DFT results

At the DFT-LDA level, a (001) film of Mn4Al3 (about 10 Å thick ({100} on the underlying cubic axes)) shows a density of states within about 0.2 eV of the Fermi energy of 1.008 states/eV per atom. According to HSE, InAl₅P₆ (C222) has a calculated widest band gap in the vicinity of the Fermi level of 2.326 eV and a calculated highest occupied to lowest unoccupied eigenvalue gap of 2.326 eV. According to r²SCAN, BeZn₂Se₃ (P3m1) has a calculated band gap of 2.48 eV. According to optB88-vdW, TaAu₅(101̄0) (P6̄2m) (17.1 Å thick) (remark: doubtful: it includes the strain energy of another functional's geometry) has a specific surface energy of 1.60 J m-2. At the EAM (force field) level, Ta4WMo5 (P4/mmm) shows a G_VRH of 96.34 GPa, a polycrystalline Young's modulus (Hill) of 254.1 GPa, an elastic stiffness constant C11 of 346.5 GPa, an elastic stiffness constant C12 of 177.3 GPa, an elastic stiffness constant C13 of 177.3 GPa and an elastic stiffness constant C33 of 344.6 GPa. According to GGA-PBEsol, Pd₃NiSb₈(0001) (R3̄) (11.1 Å thick) has a specific surface energy of 0.98 J m-2. At the r²SCAN level, Ta substituting for Pt in fluorite-type PtSn2 (Fm-3m) (1 in 8) shows a lattice constant a of 6.501 angstrom, a mean distance between the dopant and its 8 nearest neighbours of 2.836 angstrom and a relative change in mean atomic volume of 0.919 %. At the r2SCAN+SOC level, BaAlGeF (P4/nmm) shows a calculated band gap of 0.00 eV.